{"formula": "O-deficient site (V_O) with added H close to the a-HfO2/a-InGaZnO4 interface", "case": "2.0 Å into the amorphous InGaZnO4 from interface 2", "xc": "HSE06", "remark": "one site in one model; a nearby site is lower; a lower state of another sort isn't counted; a lower structure may be missing; the passivant doesn't stay bonded at the defect; includes a wider rearrangement of the stack; its depth differs with its charge; not checked against measurements", "binding energy (positive if bound) relative to a free H atom (Fermi level at the VBM of amorphous InGaZnO4) [eV]": 5.37, "binding energy (positive if bound) relative to a free H atom (Fermi level at mid-gap of amorphous InGaZnO4) [eV]": 4.06, "binding energy (positive if bound) relative to a free H atom (Fermi level at the CBM of amorphous InGaZnO4) [eV]": 2.75}
{"formula": "near-interface C_O plus H in an a-SiO2/a-InGaZnO4 stack", "case": "2.5 Å into the amorphous InGaZnO4 from interface 2", "xc": "r²SCAN", "remark": "one site in one model; includes a wider rearrangement of the stack; an unsure charge correction; its depth differs with its charge; not checked against measurements", "binding energy (positive if bound) relative to a free H atom (charge +3 before and after) [eV]": 3.58}